Computed values

Formula; Space group; Theory; Result
ottemannite Sn₂S₃; -; r2SCAN+rVV10; "rms displacement along one axis at 0 K (Sn) 0.043 Å; rms displacement along one axis at 0 K (S) 0.053 Å"
Al1 As1 S1 Si1; P3m1; r2SCAN+rVV10; "rms displacement along one axis at 0 K (Al) 0.054 Å; rms displacement along one axis at 0 K (Si) 0.051 Å; rms displacement along one axis at 0 K (As) 0.044 Å; rms displacement along one axis at 0 K (S) 0.053 Å"
Ba1 In2 Ir1; Cmcm; r²SCAN; "rms displacement along one axis at 0 K (Ba) 0.041 Å; rms displacement along one axis at 0 K (Ir) 0.035 Å; rms displacement along one axis at 0 K (In) 0.040 Å"
Ag1 Eu1 H6 Ir1; F4̄3m; r²SCAN; "rms displacement along one axis at 0 K (Eu) 0.036 Å; rms displacement along one axis at 0 K (Ir) 0.033 Å; rms displacement along one axis at 0 K (Ag) 0.057 Å; rms displacement along one axis at 0 K (H) 0.151 Å"
PdAl2; Fm-3m; r²SCAN; "rms displacement along one axis at 0 K (Pd) 0.038 Å; rms displacement along one axis at 0 K (Al) 0.054 Å"
Ga2 Mg2 S3 Se2; P3̄m1; r2SCAN+rVV10; "rms displacement along one axis at 0 K (Mg) 0.060 Å; rms displacement along one axis at 0 K (Ga) 0.043 Å; rms displacement along one axis at 0 K (Se) 0.042 Å; rms displacement along one axis at 0 K (S) 0.052 Å"
Ga2 P2 Sr1; P6₃/mmc; r²SCAN; "rms displacement along one axis at 0 K (Sr) 0.042 Å; rms displacement along one axis at 0 K (Ga) 0.043 Å; rms displacement along one axis at 0 K (P) 0.049 Å"
Li1 O8 W2 Y1; P2/c; r²SCAN; "rms displacement along one axis at 0 K (Li) 0.096 Å; rms displacement along one axis at 0 K (Y) 0.039 Å; rms displacement along one axis at 0 K (W) 0.030 Å; rms displacement along one axis at 0 K (O) 0.058 Å"
K1 O12 Sb3 Zn4; R3; r²SCAN; "rms displacement along one axis at 0 K (K) 0.062 Å; rms displacement along one axis at 0 K (Zn) 0.041 Å; rms displacement along one axis at 0 K (Sb) 0.030 Å; rms displacement along one axis at 0 K (O) 0.055 Å"
Ca1 Mo1 O3; P2₁/c; r2SCAN+U; "rms displacement along one axis at 0 K (Ca) 0.048 Å; rms displacement along one axis at 0 K (Mo) 0.030 Å; rms displacement along one axis at 0 K (O) 0.057 Å"
Si1 Te4 Zn2; I4̄2m; r2SCAN+rVV10; "rms displacement along one axis at 0 K (Zn) 0.050 Å; rms displacement along one axis at 0 K (Si) 0.051 Å; rms displacement along one axis at 0 K (Te) 0.041 Å"
CaHf4(PO4)6; R-3; r²SCAN; "rms displacement along one axis at 0 K (Ca) 0.058 Å; rms displacement along one axis at 0 K (Hf) 0.029 Å; rms displacement along one axis at 0 K (P) 0.039 Å; rms displacement along one axis at 0 K (O) 0.063 Å"
SnGeO4; I41md; r²SCAN; "rms displacement along one axis at 0 K (Sn) 0.029 Å; rms displacement along one axis at 0 K (Ge) 0.034 Å; rms displacement along one axis at 0 K (O) 0.052 Å"
H1 K1 N1 O2 P1; R3̄; r²SCAN; "rms displacement along one axis at 0 K (K) 0.062 Å; rms displacement along one axis at 0 K (P) 0.045 Å; rms displacement along one axis at 0 K (O) 0.066 Å; rms displacement along one axis at 0 K (N) 0.057 Å; rms displacement along one axis at 0 K (H) 0.124 Å"
Al2 Ca3 P4; C2/c; r²SCAN; "rms displacement along one axis at 0 K (Ca) 0.054 Å; rms displacement along one axis at 0 K (Al) 0.051 Å; rms displacement along one axis at 0 K (P) 0.051 Å"
TlGdTe2; R-3m; r2SCAN+rVV10; "rms displacement along one axis at 0 K (Tl) 0.046 Å; rms displacement along one axis at 0 K (Gd) 0.038 Å; rms displacement along one axis at 0 K (Te) 0.040 Å"